First-principles data

Within r²SCAN, Al is found to have a net magnetic moment μ of 0.00 μB per atom.

Within r²SCAN, BeBON (space group R3m) is found to have a net magnetic moment μ of 0.00 μB per atom.

Within r²SCAN, LiPd2Al4 (space group R-3m) is found to have a net magnetic moment μ of 0.00 μB per atom.

KAuS (space group I4/mmm) was studied in r2SCAN+rVV10, where its net magnetic moment μ equals 0.00 μB per atom.

Within r²SCAN, Y$_{2}$MgAu$_{6}$ (space group I4/mmm) is found to have a net magnetic moment μ of 0.00 μB per atom.

Within r²SCAN, ZrCo2H4 (space group Fd-3m) is found to have a net magnetic moment μ of 0.29 μB per atom.

Within r2SCAN+rVV10, In$_{4}$Ga$_{4}$GeSiTe$_{8}$ (space group P-4) is found to have a net magnetic moment μ of 0.00 μB per atom.

CuGaGeTe$_{4}$ (space group I-4) was studied in HSE, where its net magnetic moment μ equals 0.00 μB per atom.

TiTe$_{5}$ (space group Cmcm) was studied in r2SCAN+D4, where its net magnetic moment μ equals 0.00 μB per atom.

Cs2HgSiTe4 (space group Fddd) was studied in r2SCAN+rVV10, where its net magnetic moment μ equals 0.00 μB per atom.

Zr$_{2}$MoC$_{3}$ (space group Immm) was studied in r²SCAN, where its net magnetic moment μ equals 0.00 μB per atom.

Within r²SCAN, InHfTaO$_{6}$ (space group P4$_{2}$nm) is found to have a net magnetic moment μ of 0.00 μB per atom.